First-principles data

With LAK on r2SCAN geometries, we obtain for an O atom (bonded to 1 In, 1 Ga and 1 Zn at 1.84 to 2.11 Å) in underdense amorphous InGaZnO4 of density 5.24 g/cm³ (melt-quench model no. 4, without defects) (remark: such values missed their lab check; a learned potential made the glass) a ¹⁷O NMR quadrupolar coupling parameter C_Q of 5.35 MHz.